[RPBE at r2SCAN's lattice] wurtzite aluminum nitride [P63mc], magnesium-silicon pair (Mg_Al–Si_Al), charge state 0, C1 symmetry: average distance between the defect Si atom and 4 neighboring N atoms = 1.776 Å